DFT results

compound & space group & system & method & remark & energy difference ΔE with respect to the P-62m arrangement having 0% dissimilar-atom pairs [meV per atom] \\
\hline
MnGa₂Al₆ & P-62m & P-62m order with 67% unlike pairs & HSE06 & not the ground state; doubtful: it includes the strain energy of another functional's geometry & 141.2 \\